Calculated properties

tetragonal Y3Cu (110) in P4/mmm, thickness t = 12.2 Å; r2SCAN; mean distance to the nearest neighbour: 3.006 Å; distance between the film's outermost nuclei: 9.755 Å; shortest distance between two atoms: 2.836 Å